Q: What does r²SCAN give for Ti2NiB2 [P4/mbm]?
A: The imaginary part of the interband dielectric function at 3 eV is 16 and the imaginary part of the interband dielectric function at 5 eV is 9.9.

Q: What does r²SCAN give for PtCu2Zn6 [P-3m1]?
A: The imaginary part of the interband dielectric function at 0.5 eV is 42, the imaginary part of the interband dielectric function at 0.75 eV is 39, the imaginary part of the interband dielectric function at 1 eV is 43, the imaginary part of the interband dielectric function at 1.25 eV is 34, the imaginary part of the interband dielectric function at 1.5 eV is 25 and the imaginary part of the interband dielectric function at 2 eV is 15.

Task: estimate the r²SCAN result for Sc2VB6 [P6/mmm].
Answer: imaginary part of the interband dielectric function at 0.5 eV 15, imaginary part of the interband dielectric function at 0.75 eV 12, imaginary part of the interband dielectric function at 1 eV 20, imaginary part of the interband dielectric function at 1.25 eV 22, imaginary part of the interband dielectric function at 1.5 eV 22 and imaginary part of the interband dielectric function at 2 eV 18

Q: What does r²SCAN give for Ba2Pd4ZnIn3 [P-4m2]?
A: The imaginary part of the interband dielectric function at 0.5 eV is 56, the imaginary part of the interband dielectric function at 0.75 eV is 37, the imaginary part of the interband dielectric function at 1 eV is 36, the imaginary part of the interband dielectric function at 1.25 eV is 26, the imaginary part of the interband dielectric function at 1.5 eV is 19 and the imaginary part of the interband dielectric function at 2 eV is 10.

Task: estimate the r²SCAN result for TiZn4 [Imma].
Answer: imaginary part of the interband dielectric function at 3 eV 12 and imaginary part of the interband dielectric function at 5 eV 13

Task: estimate the r²SCAN result for CaTaVIr2 [I-4m2].
Answer: imaginary part of the interband dielectric function at 3 eV 9.9 and imaginary part of the interband dielectric function at 5 eV 14

Task: estimate the r²SCAN result for Sc2Pt2Sn [P4/mbm].
Answer: imaginary part of the interband dielectric function at 0.5 eV 40, imaginary part of the interband dielectric function at 0.75 eV 39, imaginary part of the interband dielectric function at 1 eV 45, imaginary part of the interband dielectric function at 1.25 eV 40, imaginary part of the interband dielectric function at 1.5 eV 29 and imaginary part of the interband dielectric function at 2 eV 18

Q: What does r²SCAN give for ThCu2Si2 [I4/mmm]?
A: The imaginary part of the interband dielectric function at 3 eV is 20 and the imaginary part of the interband dielectric function at 5 eV is 8.7.

Task: estimate the r²SCAN result for TiTaNiPd [P4mm].
Answer: imaginary part of the interband dielectric function at 3 eV 17 and imaginary part of the interband dielectric function at 5 eV 11

Task: estimate the r²SCAN result for Cu2Si [I41/amd].
Answer: imaginary part of the interband dielectric function at 3 eV 12 and imaginary part of the interband dielectric function at 5 eV 7.3

Task: estimate the r2SCAN+rVV10 result for Zr2PSe2 [R-3m].
Answer: imaginary part of the interband dielectric function at 0.5 eV 1.2, imaginary part of the interband dielectric function at 0.75 eV 9.8, imaginary part of the interband dielectric function at 1 eV 9.6, imaginary part of the interband dielectric function at 1.25 eV 8.3, imaginary part of the interband dielectric function at 1.5 eV 7.2 and imaginary part of the interband dielectric function at 2 eV 9.5

Q: What does r²SCAN give for CeNi4PdH7 [F-43m]?
A: The imaginary part of the interband dielectric function at 0.5 eV is 31, the imaginary part of the interband dielectric function at 0.75 eV is 42, the imaginary part of the interband dielectric function at 1 eV is 40, the imaginary part of the interband dielectric function at 1.25 eV is 35, the imaginary part of the interband dielectric function at 1.5 eV is 24 and the imaginary part of the interband dielectric function at 2 eV is 15.

Q: What does r²SCAN give for La2IrAgIn [P2_1/m]?
A: The imaginary part of the interband dielectric function at 3 eV is 13 and the imaginary part of the interband dielectric function at 5 eV is 7.6.

Q: What does r²SCAN give for Y3Ga12Al [P4/mmm]?
A: The imaginary part of the interband dielectric function at 3 eV is 13 and the imaginary part of the interband dielectric function at 5 eV is 5.0.

Task: estimate the r²SCAN result for MgPt8In2 [Immm].
Answer: imaginary part of the interband dielectric function at 3 eV 13 and imaginary part of the interband dielectric function at 5 eV 5.9

Task: estimate the r2SCAN+rVV10 result for LaAc2ThP4 [P2/m].
Answer: imaginary part of the interband dielectric function at 3 eV 6.2 and imaginary part of the interband dielectric function at 5 eV 8.5

Task: estimate the r²SCAN result for Pt5Ga [Cmmm].
Answer: imaginary part of the interband dielectric function at 0.5 eV 90, imaginary part of the interband dielectric function at 0.75 eV 74, imaginary part of the interband dielectric function at 1 eV 47, imaginary part of the interband dielectric function at 1.25 eV 40, imaginary part of the interband dielectric function at 1.5 eV 37 and imaginary part of the interband dielectric function at 2 eV 31

Q: What does r²SCAN give for RhIrAl2 [Fm-3m]?
A: The imaginary part of the interband dielectric function at 3 eV is 11 and the imaginary part of the interband dielectric function at 5 eV is 6.1.

Task: estimate the r²SCAN result for CaAgAu [C2/m].
Answer: imaginary part of the interband dielectric function at 3 eV 4.6 and imaginary part of the interband dielectric function at 5 eV 4.8

Q: What does r²SCAN give for Sc4Rh2PtIn [R-3m]?
A: The imaginary part of the interband dielectric function at 0.5 eV is 88, the imaginary part of the interband dielectric function at 0.75 eV is 45, the imaginary part of the interband dielectric function at 1 eV is 22, the imaginary part of the interband dielectric function at 1.25 eV is 13, the imaginary part of the interband dielectric function at 1.5 eV is 8.8 and the imaginary part of the interband dielectric function at 2 eV is 6.5.

Task: estimate the r²SCAN result for CaAu6Ge2 [P4/mmm].
Answer: imaginary part of the interband dielectric function at 0.5 eV 37, imaginary part of the interband dielectric function at 0.75 eV 34, imaginary part of the interband dielectric function at 1 eV 29, imaginary part of the interband dielectric function at 1.25 eV 28, imaginary part of the interband dielectric function at 1.5 eV 23 and imaginary part of the interband dielectric function at 2 eV 19

Q: What does r²SCAN give for GaTi4N2S [P-6m2]?
A: The imaginary part of the interband dielectric function at 3 eV is 11 and the imaginary part of the interband dielectric function at 5 eV is 11.

Task: estimate the r2SCAN+U result for Ca2NiO4 [I4/mmm].
Answer: imaginary part of the interband dielectric function at 0.5 eV 9.2, imaginary part of the interband dielectric function at 0.75 eV 4.8, imaginary part of the interband dielectric function at 1 eV 5.1, imaginary part of the interband dielectric function at 1.25 eV 5.5, imaginary part of the interband dielectric function at 1.5 eV 3.6 and imaginary part of the interband dielectric function at 2 eV 2.8

Q: What does r²SCAN give for L21 Pd2HfAl?
A: The imaginary part of the interband dielectric function at 3 eV is 8.5 and the imaginary part of the interband dielectric function at 5 eV is 10.

Q: What does r2SCAN+rVV10 give for Y2GaSb [Cmcm]?
A: The imaginary part of the interband dielectric function at 3 eV is 11 and the imaginary part of the interband dielectric function at 5 eV is 10.

Q: What does r²SCAN give for Ag2HfSn [P4/mmm]?
A: The imaginary part of the interband dielectric function at 0.5 eV is 39, the imaginary part of the interband dielectric function at 0.75 eV is 24, the imaginary part of the interband dielectric function at 1 eV is 19, the imaginary part of the interband dielectric function at 1.25 eV is 17, the imaginary part of the interband dielectric function at 1.5 eV is 15 and the imaginary part of the interband dielectric function at 2 eV is 16.

Task: estimate the r²SCAN result for LaNiZn11 [C2/m].
Answer: imaginary part of the interband dielectric function at 0.5 eV 105, imaginary part of the interband dielectric function at 0.75 eV 63, imaginary part of the interband dielectric function at 1 eV 42, imaginary part of the interband dielectric function at 1.25 eV 36, imaginary part of the interband dielectric function at 1.5 eV 27 and imaginary part of the interband dielectric function at 2 eV 29

Q: What does r²SCAN give for Sc5IrGa4 [P4/mmm]?
A: The imaginary part of the interband dielectric function at 0.5 eV is 30, the imaginary part of the interband dielectric function at 0.75 eV is 23, the imaginary part of the interband dielectric function at 1 eV is 25, the imaginary part of the interband dielectric function at 1.25 eV is 37, the imaginary part of the interband dielectric function at 1.5 eV is 39 and the imaginary part of the interband dielectric function at 2 eV is 25.

Task: estimate the r²SCAN result for Pt7In [Fm-3m].
Answer: imaginary part of the interband dielectric function at 0.5 eV 166, imaginary part of the interband dielectric function at 0.75 eV 57, imaginary part of the interband dielectric function at 1 eV 47, imaginary part of the interband dielectric function at 1.25 eV 38, imaginary part of the interband dielectric function at 1.5 eV 25 and imaginary part of the interband dielectric function at 2 eV 16

Q: What does r²SCAN give for YRu2AlC [Cmcm]?
A: The imaginary part of the interband dielectric function at 3 eV is 14 and the imaginary part of the interband dielectric function at 5 eV is 7.4.

Q: What does r²SCAN give for Ag2Zn3Al [C2/c]?
A: The imaginary part of the interband dielectric function at 0.5 eV is 109, the imaginary part of the interband dielectric function at 0.75 eV is 68, the imaginary part of the interband dielectric function at 1 eV is 55, the imaginary part of the interband dielectric function at 1.25 eV is 46, the imaginary part of the interband dielectric function at 1.5 eV is 35 and the imaginary part of the interband dielectric function at 2 eV is 18.

Q: What does r²SCAN give for MgGa2Ge [P4/mmm]?
A: The imaginary part of the interband dielectric function at 3 eV is 13 and the imaginary part of the interband dielectric function at 5 eV is 2.9.